{"compound": "La₈Sb₃AsTe₄", "space_group": "R3̄m", "method": "r²SCAN+rVV10", "band centre from the Fermi level (filled shells, Sb 5p) [eV]": -2.43, "electrons per atom (filled shells, As 4s)": 1.5, "band centre from the Fermi level (filled shells, As 4s) [eV]": -10.60, "electrons per atom (filled shells, As 4p)": 3.8, "band centre from the Fermi level (filled shells, As 4p) [eV]": -2.62, "electrons per atom (filled shells, Te 5s)": 1.6}
{"compound": "Am₂Se₂S", "space_group": "Cmcm", "method": "r²SCAN+rVV10", "band centre from the Fermi level (filled shells, S 3p) [eV]": -2.92}
{"compound": "Sc₄AuInC₂", "space_group": "P6̄m2", "method": "r2SCAN", "band centre from the Fermi level (filled shells, In 5p) [eV]": -1.90, "electrons per atom (filled shells, C 2p)": 3.5, "band centre from the Fermi level (filled shells, C 2p) [eV]": -2.17}
{"compound": "Sc₃HfBi₄", "space_group": "Cmmm", "method": "r²SCAN+rVV10", "band centre from the Fermi level (filled shells, Bi 6p) [eV]": -3.11}
{"compound": "InSnSe", "space_group": "I4/mmm", "method": "r²SCAN+rVV10", "band centre from the Fermi level (filled shells, Sn 5p) [eV]": -3.27, "electrons per atom (filled shells, Se 4p)": 4.5, "band centre from the Fermi level (filled shells, Se 4p) [eV]": -3.47}
{"compound": "TlAg₂MnBr₆", "space_group": "R3", "method": "r²SCAN+U+rVV10", "band centre from the Fermi level (filled shells, Mn 3d) [eV]": -3.66, "electrons per atom (filled shells, Br 4p)": 5.5, "band centre from the Fermi level (filled shells, Br 4p) [eV]": -2.45}
{"compound": "KRhNp₂S₄", "space_group": "Cmcm", "method": "r2SCAN", "band centre from the Fermi level (filled shells, Np 5f) [eV]": -0.94, "electrons per atom (filled shells, S 3p)": 4.5, "band centre from the Fermi level (filled shells, S 3p) [eV]": -3.87}
{"compound": "Cu₂AlTeSe₂", "space_group": "Cmc2₁", "method": "r2SCAN", "band centre from the Fermi level (filled shells, Te 5p) [eV]": -2.89, "electrons per atom (filled shells, Se 4p)": 4.8, "band centre from the Fermi level (filled shells, Se 4p) [eV]": -3.32}
{"compound": "La₆Bi₂AsTe₃", "space_group": "C2/m", "method": "r²SCAN+rVV10", "band centre from the Fermi level (filled shells, Te 5s) [eV]": -12.05, "electrons per atom (filled shells, Te 5p)": 4.4, "band centre from the Fermi level (filled shells, Te 5p) [eV]": -3.81}
{"compound": "ordered V₂Sn₀.₅Ge₀.₅C", "space_group": "P6̄m2", "method": "r2SCAN", "band centre from the Fermi level (filled shells, Ge 4s) [eV]": -9.05, "electrons per atom (filled shells, Ge 4p)": 2.9, "band centre from the Fermi level (filled shells, Ge 4p) [eV]": -3.63, "electrons per atom (filled shells, C 2p)": 3.3, "band centre from the Fermi level (filled shells, C 2p) [eV]": -4.59}
{"compound": "AgIn₃Sn₂Se₈", "space_group": "R3m", "method": "r²SCAN+rVV10", "band centre from the Fermi level (filled shells, Sn 5s) [eV]": -7.16, "electrons per atom (filled shells, Sn 5p)": 1.9, "electrons per atom (filled shells, Se 4p)": 4.5, "band centre from the Fermi level (filled shells, Se 4p) [eV]": -3.39}
{"compound": "SnIrS4", "space_group": "C2/m", "method": "r²SCAN+rVV10", "band centre from the Fermi level (filled shells, S 3p) [eV]": -2.92}